Computed values

* Al3Ni (Pnma): r2SCAN + defect scattering theory (remark: not checked against measurements) ρ_0 per at.% excess Al (dilute limit, Ni vacancies) 18.1 uOhm cm, residual resistivity per at.% of excess Ni (dilute limit, with Ni on Al's site as the compensating defect, at the 8d Al site) 23.1 μΩ cm
* B1-phase GaN with Zn occupying 4.17% and Hf occupying 4.17% of cation sites, stress-free, one quasi-random Ga44Zn2Hf2N48 cell: HSE06 on r2SCAN+rVV10 geometries (remark: the same calculation in r2SCAN+rVV10 missed its lab check) E − E_wz 857.9 meV per formula unit